How well do first-principles methods describe rock-salt ZrC (Fm-3m)?

### Lattice constant a
| source | value | notes |
|---|---|---|
| PBE | 4.71 Å | calculated |
| LDA | 4.642 Å | calculated |
| revTPSS | 4.697 Å | calculated |
| r2SCAN | 4.712 Å | calculated |
| PBE0 | 4.692 Å | calculated |
| BEEF-vdW | 4.712 Å | calculated |
| RPBE | 4.733 Å | calculated |
| vdW-DF-cx | 4.682 Å | calculated |
| r²SCAN0 | 4.698 Å | calculated |
| PBEsol | 4.669 Å | calculated |
| HSE06 | 4.691 Å | calculated |
| rVV10 | 4.74 Å | calculated |
| rev-vdW-DF2 | 4.695 Å | calculated |
| r²SCAN+rVV10 | 4.703 Å | calculated |
| experiment | 4.683 Å | NaCl type, 296 K |

### Young's modulus
| source | value | notes |
|---|---|---|
| MS2 | 419 GPa | calculated |
| HSE06 | 435 GPa | calculated |
| r²SCAN+D3(BJ)-ATM | 419.1 GPa | calculated |
| PBEsol | 413.4 GPa | calculated |
| PBE+D3 | 412 GPa | calculated |
| r²SCANh | 427 GPa | calculated |
| r2SCAN | 413 GPa | calculated |
| B3LYP | 409 GPa | calculated |
| LDA | 428 GPa | calculated |
| OFR2 | 414 GPa | calculated |
| revPBE | 382 GPa | calculated |
| LAK | 407 GPa | calculated |
| PBE0 | 440 GPa | calculated |
| PET-OMAD-S (machine-learned potential) | 351.3 GPa | calculated |
| experiment | 400 GPa | 298 K |
| experiment | 390 GPa | 293 K |

### Lattice thermal conductivity at 300 K
| source | value | notes |
|---|---|---|
| r2SCAN | 58 W/(m K) | calculated |
| experiment | 20.5 W/(m K) | thermal conductivity, cubic |
| experiment | 0.2 W/(cm K), or 20 W/(m K) | thermal conductivity, NaCl type |